Simulation summary

| Formula | Case | Theory | Remark | Result |
|---|---|---|---|---|
| pristine Mo(110) | tricarbonyl(2,3-dimethylbutadiene)ruthenium adsorbed, simulation cell cross-section 1.12 nm² | transition-state theory on optB88-vdW//r2SCAN+rVV10 | not checked against measurements | Arrhenius activation energy of molecular desorption (250 °C) 4.86 eV; log10 of the rate constant of molecular desorption in s⁻¹ (150 °C) -36.4; log10 of the rate constant of molecular desorption in s⁻¹ (250 °C) -25.3; log10 of the rate constant of molecular desorption in s⁻¹ (350 °C) -17.8; log10 of the rate constant of molecular desorption in s⁻¹ (450 °C) -12.4 |
| non-crystalline Si3N4 with 4.3 surface NH2 and 4.3 surface NH per square nanometer | dimethylbis(methylcyclopentadienyl)hafnium adsorbed, simulation cell cross-section 2.33 nm² | transition-state theory on optB88-vdW//r2SCAN+rVV10 | not checked against measurements; one patch of a glass that a learned potential made; the slab has a lower form | Arrhenius activation energy of molecular desorption (250 °C) 0.89 eV; log10 of the rate constant of molecular desorption in s⁻¹ (150 °C) 7.2; log10 of the rate constant of molecular desorption in s⁻¹ (250 °C) 9.3; log10 of the rate constant of molecular desorption in s⁻¹ (350 °C) 10.6; log10 of the rate constant of molecular desorption in s⁻¹ (450 °C) 11.6 |
| a-Al2O3 (7.2 OH/nm²) | HfCl4 adsorbed on a full inhibitor layer of acetic acid (bound by AcOH + OH* → C2H3O2* + H2O; 5.4 per nm²), less one molecule per cell,, simulation cell cross-section 1.11 nm² | transition-state theory on optB88-vdW//r2SCAN+rVV10 | not checked against measurements; one patch of a glass that a learned potential made; the reference layer relaxed to a lower form; the slab has a lower form; with estimated vibrations | Arrhenius activation energy of molecular desorption (250 °C) 1.70 eV; log10 of the rate constant of molecular desorption in s⁻¹ (150 °C) -2.1; log10 of the rate constant of molecular desorption in s⁻¹ (250 °C) 1.8; log10 of the rate constant of molecular desorption in s⁻¹ (350 °C) 4.4 |
| amorphous MoO3 with 4.1 OH per nm² (a model of molybdenum's native oxide) | bis(acetylacetonato)dioxomolybdenum adsorbed, 1.46 nm² cell | transition-state theory on rev-vdW-DF2//r2SCAN+rVV10 | not checked against measurements; one patch of a glass that a learned potential made | Arrhenius activation energy of molecular desorption (250 °C) 1.47 eV; log10 of the rate constant of molecular desorption in s⁻¹ (150 °C) 1.6; log10 of the rate constant of molecular desorption in s⁻¹ (250 °C) 5.0; log10 of the rate constant of molecular desorption in s⁻¹ (350 °C) 7.3; log10 of the rate constant of molecular desorption in s⁻¹ (450 °C) 8.9 |
| pristine Ru(0001) | HfCl4 adsorbed on a full inhibitor layer of ethanol (bound by EtOH → C2H5O* + ½ H2; 5.7 per nm²), less one molecule per cell,, simulation cell cross-section 1.57 nm² | transition-state theory on rev-vdW-DF2//r2SCAN+rVV10 | not checked against measurements; the inhibitors move aside, over an unknown barrier; with estimated vibrations | Arrhenius activation energy of molecular desorption (250 °C) 2.07 eV; log10 of the rate constant of molecular desorption in s⁻¹ (150 °C) -7.1; log10 of the rate constant of molecular desorption in s⁻¹ (250 °C) -2.4; log10 of the rate constant of molecular desorption in s⁻¹ (350 °C) 0.8 |
| clean (100)-oriented TiN surface | bis(ethylcyclopentadienyl)ruthenium adsorbed on a full inhibitor layer of trimethoxy(phenyl)silane (bound by SiPh(OMe)3 → SiC8H11O2* + CH3O*; 1.1 per nm²), simulation cell cross-section 1.78 nm² | transition-state theory on r2SCAN+rVV10 | not checked against measurements; with estimated vibrations | Arrhenius activation energy of molecular desorption (250 °C) 0.93 eV; log10 of the prefactor of molecular desorption in s⁻¹ (250 °C) 18.2; log10 of the rate constant of molecular desorption in s⁻¹ (150 °C) 7.2; log10 of the rate constant of molecular desorption in s⁻¹ (250 °C) 9.3; log10 of the rate constant of molecular desorption in s⁻¹ (350 °C) 10.7 |
| pristine W(110) | Mo(CO)6 adsorbed on a full inhibitor layer of pyrrole (bound by pyrrole → C4H4N* + ½ H2; 4.7 per nm²), less one molecule per cell,, simulation cell cross-section 1.48 nm² | transition-state theory on rev-vdW-DF2//r2SCAN+rVV10 | not checked against measurements; with estimated vibrations | Arrhenius activation energy of molecular desorption (250 °C) 0.77 eV; log10 of the rate constant of molecular desorption in s⁻¹ (150 °C) 10.4; log10 of the rate constant of molecular desorption in s⁻¹ (250 °C) 12.1 |
| amorphous SiO2 with 4.1 OH per nm² | MoCl5 adsorbed on a full inhibitor layer of benzotriazole (bound by benzotriazole + OH* → C6H4N3* + H2O; 2.1 per nm²), less one molecule per cell,, 1.45 nm² cell | transition-state theory on optB88-vdW//r2SCAN+rVV10 | not checked against measurements; one patch of a glass that a learned potential made; the reference layer relaxed to a lower form; the slab has a lower form; with estimated vibrations | Arrhenius activation energy of molecular desorption (400 °C) 1.09 eV; log10 of the rate constant of molecular desorption in s⁻¹ (250 °C) 7.4; log10 of the rate constant of molecular desorption in s⁻¹ (400 °C) 9.8; log10 of the rate constant of molecular desorption in s⁻¹ (550 °C) 11.2 |
| a-TiO2 (4.1 OH/nm²) | HfCl4 adsorbed on a full inhibitor layer of acetylacetone (enol) (bound by Hacac + OH* → C5H7O2* + H2O; 2.0 per nm²), less one molecule per cell,, simulation cell cross-section 1.46 nm² | transition-state theory on ωB97M-V//r2SCAN+rVV10 | not checked against measurements; a better pose may have been missed; one patch of a glass that a learned potential made; with estimated vibrations | Arrhenius activation energy of molecular desorption (250 °C) 1.90 eV; log10 of the rate constant of molecular desorption in s⁻¹ (150 °C) -4.6; log10 of the rate constant of molecular desorption in s⁻¹ (250 °C) -0.3; log10 of the rate constant of molecular desorption in s⁻¹ (350 °C) 2.7 |
| a-WO3 with 4.1 OH/nm² (W native oxide model) | tricarbonyl(trimethylenemethane)ruthenium adsorbed on a full inhibitor layer of acetic acid (bound by AcOH + OH* → C2H3O2* + H2O; 3.4 per nm²), simulation cell cross-section 1.46 nm² | transition-state theory on r2SCAN+rVV10 | not checked against measurements; one patch of a glass that a learned potential made; with estimated vibrations | Arrhenius activation energy of molecular desorption (250 °C) 0.56 eV; log10 of the prefactor of molecular desorption in s⁻¹ (250 °C) 17.6; log10 of the rate constant of molecular desorption in s⁻¹ (150 °C) 10.9; log10 of the rate constant of molecular desorption in s⁻¹ (250 °C) 12.2; log10 of the rate constant of molecular desorption in s⁻¹ (350 °C) 13.0 |
| pristine Cu(111) | trimethoxy(phenyl)silane adsorbed, simulation cell cross-section 1.48 nm² | transition-state theory on optB88-vdW//r2SCAN+rVV10 | not checked against measurements | Arrhenius activation energy of molecular desorption (250 °C) 0.85 eV; log10 of the rate constant of molecular desorption in s⁻¹ (150 °C) 9.2; log10 of the rate constant of molecular desorption in s⁻¹ (250 °C) 11.2; log10 of the rate constant of molecular desorption in s⁻¹ (350 °C) 12.4 |
| amorphous HfO2 with 6.7 OH per nm² | tetrakis(ethylmethylamido)hafnium adsorbed on a full inhibitor layer of (dimethylamino)trimethylsilane (bound by SiMe3(NMe2) + H* → SiC3H9* + C2H7N; 2.5 per nm²), less one molecule per cell,, 1.19 nm² cell | transition-state theory on rev-vdW-DF2//r2SCAN+rVV10 | not checked against measurements; crowded by its periodic images; one patch of a glass that a learned potential made; with estimated vibrations | Arrhenius activation energy of molecular desorption (250 °C) 0.91 eV; log10 of the rate constant of molecular desorption in s⁻¹ (150 °C) 9.6; log10 of the rate constant of molecular desorption in s⁻¹ (250 °C) 11.7; log10 of the rate constant of molecular desorption in s⁻¹ (350 °C) 13.1 |
| Si(100)-(2×1), with one H on each dimer atom | dimethylbis(methylcyclopentadienyl)hafnium adsorbed, 1.18 nm² cell | transition-state theory on r2SCAN+rVV10 | not checked against measurements; crowded by its periodic images | Arrhenius activation energy of molecular desorption (250 °C) 0.47 eV; log10 of the prefactor of molecular desorption in s⁻¹ (250 °C) 17.5; log10 of the rate constant of molecular desorption in s⁻¹ (150 °C) 11.9; log10 of the rate constant of molecular desorption in s⁻¹ (250 °C) 13.0 |
| a-Ta2O5 (4.7 OH/nm²) | MoCl5 adsorbed on a full inhibitor layer of aniline (bound by aniline + OH* → C6H6N* + H2O; 3.9 per nm²), simulation cell cross-section 1.27 nm² | transition-state theory on optB88-vdW//r2SCAN+rVV10 | not checked against measurements; its electronic state is in doubt; one patch of a glass that a learned potential made; the adsorbed precursor is ionized, so this holds only at about one per cell; the slab has a lower form; with estimated vibrations | Arrhenius activation energy of molecular desorption (400 °C) 0.82 eV; log10 of the rate constant of molecular desorption in s⁻¹ (250 °C) 8.4; log10 of the rate constant of molecular desorption in s⁻¹ (400 °C) 10.2; log10 of the rate constant of molecular desorption in s⁻¹ (550 °C) 11.3 |